First-principles data

| Compound | Symmetry | Method | Remark | Heat of formation [eV/atom] |
|---|---|---|---|---|
| BaMgAl2Si | Imm2 | rev-vdW-DF2 | doubtful: it includes the strain energy of another functional's geometry | -0.31 |
| calcium palladium silver antimonide Ca2Pd4AgSb3 | P-4m2 | r²SCAN+SOC | doubtful: it includes the strain energy of another functional's geometry | -0.71 |
| Sb2SSe2 | R3m | r²SCAN+D3(BJ) | - | -0.27 |
| Sb2ScAlO6 | R3m | r2SCAN | - | -2.45 |
| cubic indium germanate | - | TPSS | doubtful: it includes the strain energy of another functional's geometry | -1.67 |
| tantalum molybdenum carbide TaMo3C4 | Pm-3m | LDA | - | -0.10 |
| intermetallic TaNb2Mo9 | Immm | optB88-vdW | doubtful: it includes the strain energy of another functional's geometry | -0.10 |
| potassium mercury aluminum sulfide KHg2AlS4 | I222 | PET-OMAD-S (machine-learned potential) | - | -0.74 |
| La2Zn4Ge2CN | C2/m | AM05 | - | -0.31 |
| intermetallic ZrFeNi2Pd2 | Imm2 | PBEsol | - | -0.23 |
| V6Mo | C2/m | HSE06 | doubtful: it includes the strain energy of another functional's geometry | -0.05 |
| intermetallic Sc3IrGa2Al3 | P-62m | PET-OMat-S (machine-learned potential) | - | -0.78 |